Simulation summary

formula & case & method & remark & ¹⁷O quadrupolar coupling constant C_Q [MHz] \\
\hline
amorphous InGaZnO₄ cooled from the melt at 3 K/ps & O atom (bonded to 2 In and 2 Zn at 2.00 to 2.15 Å), defect-free, quenched sample 5 & LAK on r²SCAN geometries & such values missed their lab check; a learned potential made the glass & -4.14 \\